Calculated properties

With PBEsol, we obtain for the NiCuAl2 (110) surface [#225] (film thickness 4.1 Å) a surface energy of 1.49 J/m².

With r²SCAN, we obtain for a (010) film of MgIn3Sn2 (about 14 Å thick (on the ordered crystal's own axes), with Sb for the outermost Sn) a work function of 3.86 eV.